DFT results

| Compound | System | Theory | Remark | Result |
|---|---|---|---|---|
| amorphous InGaZnO4 of low density (5.24 g/cm³) | Zn atom (bonded to 4 O; 2.44 Å from the defect) at interstitial H (charge -1; as a hydroxyl; nearest metals Zn at 2.4 Å, Ga at 2.6 Å, In at 2.6 Å, In at 2.7 Å and Ga at 2.9 Å) | DFT (r2SCAN) | such values missed their lab check; a learned potential made the glass; metals trap two of the electrons, and in HSE06 such forms are almost never as stable as charge +1 | ⁶⁷Zn NMR quadrupolar coupling parameter C_Q 12.6 MHz; η_Q 0.81 |
| amorphous SiO2 with 4.1 OH per nm² | reaction O-[C5H15N2Si]* + MoO2Cl2 → O-MoOCl2(O[C5H15N2Si])* at a full inhibitor layer of tris(dimethylamino)(methyl)silane (bound by SiMe(NMe2)3 + H* → SiC5H15N2* + C2H7N; 1.4 per nm²), 1.45 nm² cell, gas at 10 Pa | transition-state theory on rev-vdW-DF2//r2SCAN+rVV10 | not checked against measurements; a higher saddle may lie on the way; an unconfirmed saddle; one patch of a glass that a learned potential made; other bonds change too; the product can fall back, so it assumes a further step that takes 1 s; the slab has a lower form; with estimated vibrations | log₁₀ of the net reaction rate per surface site (s⁻¹) at 250 °C, side reactions ignored -7.3; log₁₀ of the net reaction rate per surface site (s⁻¹) at 400 °C, side reactions ignored -8.9; log₁₀ of the net reaction rate per surface site (s⁻¹) at 550 °C, side reactions ignored -9.9 |